DFT results

Q: What does PET-OMAD-S (machine-learned potential) give for ScTi (Pmma)?
A: The compression modulus is 67 GPa.

Task: estimate the HISS+SOC result for Cs<sub>4</sub>AgI<sub>3</sub> (Cmmm).
Answer: calculated VBM–CBM gap 2.6 eV

Q: What does PBEsol+D3 give for HgSb<sub>2</sub>Se<sub>2</sub>Cl<sub>2</sub> (C2/m)?
A: The calculated VBM–CBM gap is 0.8 eV.

Q: What does HISS give for Rb5AuO2Te (P4/mmm)?
A: The calculated VBM–CBM gap is 2.7 eV.